Compound	Case	Functional	Remark	Result
cluster of 6 W atoms on a single layer of 1T-HfS<sub>2</sub>	lowest form found, unreacted with the surface	r2SCAN+rVV10	this method missed its lab check; rests on an intact structure that is metastable against reacting with the surface	binding energy per atom against isolated adatoms (positive if bound) 0.99 eV; energy to detach one atom as an isolated adatom 2.17 eV; energy per atom relative to the bulk metal 3.02 eV; binding energy per atom against free atoms (positive if bound) 5.33 eV; energy to split into adsorbed clusters of 4 and 2 atoms 4.44 eV; energy to split into adsorbed clusters of 3 and 3 atoms 4.46 eV
2-atom W cluster on bare WC(0001), ending in W	lowest form found, unreacted with the surface	DFT-PBEsol	the same calculation in r2SCAN+rVV10 missed its lab check	binding energy per atom against isolated adatoms (positive if bound) 0.24 eV; energy to detach one atom as an isolated adatom 0.49 eV; energy per atom relative to the bulk metal 1.96 eV; binding energy per atom against free atoms (positive if bound) 7.18 eV